When an orthorhombic Co6Ga5Ge(010) slab [Cmmm] (6.0 Å film) is calculated with PBEsol, the surface energy σ is 1.6 J/m2.
When Cd substituting for Ga in a sheet of GaSF (1 in 12) is calculated with r2SCAN, the total magnetization of the cell is 1 μB and the max. atomic spin moment ms is 0.228 μB.